- orthorhombic Sr<sub>2</sub>ZrSnO<sub>6</sub> (Pmm2): PBEsol density 5.809 g/cm3, mean nearest-neighbour distance 2.176 Å, unit-cell edge length a 4.100 Å, b 8.149 Å, lattice parameter c 4.117 Å, average of the 5 shortest interatomic distances from the Sn site 2.036 Å
- intermetallic AuCuCd2Pb2 (F222), +3% uniaxial deformation along [001]: PBE (remark: doubtful) uniaxial tensile stress (negative in compression) 1.160 GPa
- SnSiGe2 (P-4m2), +3.6% uniaxial strain along [001]: GFN1-xTB (tight binding) (remark: without LO-TO splitting) maximum zone-center phonon frequency (no LO-TO splitting) 322 1/cm
- orthorhombic Mg<sub>2</sub>H<sub>2</sub>SiO<sub>5</sub> (Imm2): TPSS electron effective mass m* 0.47 mₑ
- trigonal GeSi<sub>3</sub>C<sub>3</sub>Sn (P3m1), under uniaxial strain of +1.6% in the [11-20] direction, other dimensions fixed: LDA mean density of states in a window of roughly ±0.2 eV centred on E<sub>F</sub> 0.124 states/eV per atom
- hexagonal Cu<sub>4</sub>SeTe<sub>3</sub> (P-6m2): PET-OMat-S (machine-learned potential) elastic constant C<sub>11</sub> 83.75 GPa, elastic constant C<sub>12</sub> 81.82 GPa, elastic constant C<sub>13</sub> 62.33 GPa, elastic constant C<sub>33</sub> 85.11 GPa, elastic constant C<sub>44</sub> -6.37 GPa
- rhombohedral In<sub>5</sub>GaAlN<sub>7</sub> (R3m), +1.2% (0001) biaxial strain: PBE strain perpendicular to the (0001) plane -0.650 %
- monoclinic NbTi<sub>3</sub>O<sub>8</sub> (C2/m), (001) plane strained biaxially by +2.4%, remaining dimensions unchanged: PBE magnetic moment 0.07 μB/atom